DFT results

Formula, Case, Functional, Remark, Net s spin on the atom (in its PAW sphere) [electrons], Net p spin on the atom (in its PAW sphere) [electrons], Net d spin on the atom (in its PAW sphere) [electrons]
amorphous InGaZnO4 of low density (4.75 g/cm³), "In atom (neighbours O at 2.07, 2.08, 2.15, 2.18 and 2.36 Å; nearest metal Zn at 3.04 Å; 2.5 Å from the defect) at an O vacancy (charge +1; the missing O was bonded to 2 In and 1 Zn; nearest metals In at 2.0 Å, In at 2.5 Å, Zn at 2.7 Å, Ga at 3.3 Å and In at 3.6 Å)", r²SCAN, a learned potential made the glass; this form is never the stable one in HSE06, 0.001, 0.000, 0.002